* Ru2LaSiAs (I4mm), (100) surface plane, 8.4 Å film: PBEsol+DMFT largest screened d-shell local moment in the paramagnetic phase 0.129 Bohr magnetons, largest instantaneous d-shell moment m_inst 1.462 Bohr magnetons, quasiparticle mass enhancement 1/Z 1.116